Computed values

r2SCAN+rVV10//rev-vdW-DF2 run on the reaction Ti(N(CH3)2)4* → Ti(N(CH3)2)3* + N(CH3)2* on Al-terminated Al3Ti(110) (remark: this method puts whole depositions too far uphill) finished: ΔEr (each adsorbed species calculated separately) = -1.43 eV
rev-vdW-DF2 run on reaction Mo(acac)* → Mo* + acac* on Mo(111), acac: acetylacetonate (remark: this method puts whole depositions too far uphill) finished: ΔEr (each adsorbed species calculated separately) = -0.07 eV